Calculated properties

Crystal, Space group, Method, Spin splitting ΔEVB [meV], Valence-band spin-splitting strength αv [eV Å], Energy separation of the spin-split conduction bands [meV]
ordered Cs0.5Rb0.5SeH, "Pm, No. 6", r2SCAN+SOC, 0.00, 0.07, 0.00